Ti3VC4 in I4/mmm | DFT (r2SCAN) | C11: 562 GPa | C12: 133 GPa | C13: 136 GPa | C33: 565 GPa | C44: 199 GPa | C66: 201 GPa
MgHfZrAg in P4mm | DFT (r2SCAN) | C11: 152 GPa | C12: 27.8 GPa | C13: 66.0 GPa | C33: 115 GPa | C44: 67.8 GPa | C66: 31.9 GPa
FeOSe in P21/c | DFT (r2SCAN) | C44: 30.9 GPa | C55: 48.7 GPa | C66: 43.7 GPa | C15: -21.0 GPa | C25: -8.2 GPa | C35: -20.8 GPa
BaPdPtZn in R3m | DFT (r2SCAN) | C11: 118 GPa | C12: 42.6 GPa | C13: 27.9 GPa | C33: 97.4 GPa | C44: 13.9 GPa | C14: 0.7 GPa
La8GaAl2 in C2/m | DFT (r2SCAN) | C46: 1.8 GPa
KTaS5 in P21/c | DFT (r2SCAN) | C44: 9.5 GPa | C55: 6.9 GPa | C66: 8.2 GPa | C15: -2.1 GPa | C25: -2.0 GPa | C35: -2.1 GPa
Ti5O9 in P1 | r²SCAN+U | C45: -10.2 GPa | C46: 12.3 GPa | C56: 5.9 GPa
Ni2ScGeO6 in P1 | r²SCAN+U | C45: -7.8 GPa | C46: -19.6 GPa | C56: -2.0 GPa
Mg2B in P-3m1 | DFT (r2SCAN) | C11: 192 GPa | C12: 36.4 GPa | C13: 17.7 GPa | C33: 116 GPa | C44: 22.8 GPa | C14: -6.7 GPa
Ba6Rh2PdAg in R3 | DFT (r2SCAN) | C11: 34.8 GPa | C12: 19.8 GPa | C13: 18.8 GPa | C33: 30.1 GPa | C44: 10.1 GPa | C14: -0.8 GPa
Ba5SrZn6 in Cmmm | DFT (r2SCAN) | C11: 46.6 GPa | C12: 9.9 GPa | C13: 14.3 GPa | C22: 46.3 GPa | C23: 14.5 GPa | C33: 41.1 GPa
tau-manganese aluminum | DFT (r2SCAN) | C11: 228 GPa | C12: 21.9 GPa | C13: 67.3 GPa | C33: 119 GPa | C44: 124 GPa | C66: 73.5 GPa